compound  symmetry  case  functional  result
tetragonal Pb$_{12}$Ti$_{11}$TcO$_{35}$Cl  #99  -  r²SCAN  V/N 14 Å^3/atom
monoclinic RuSi$_2$  #12  -  r²SCAN  incompressibility 193 GPa
Be7Si7B2As16  P-4  -  HSE  theoretical E$_g$ 1.5 eV
rhombohedral Sc$_2$ZrWRu$_4$  #166  (01$\bar{1}$2)-oriented surface  r²SCAN  E$_{surf}$ 2.5 J m⁻²
monoclinic Cd$_{15}$Zn$_{16}$AlPTe$_{31}$  #8  (100)-oriented surface  r²SCAN  E$_{surf}$ 0.3 J m⁻²
NiPt6Al2  Fmmm  -  r²SCAN  ΔE$_f$ -0.7 eV atom⁻¹
Ag2HfO3  C2/m  -  r²SCAN  theoretical E$_g$ 1.7 eV
orthorhombic CsCdScSe$_3$  #63  -  r²SCAN  V/N 30 Å^3/atom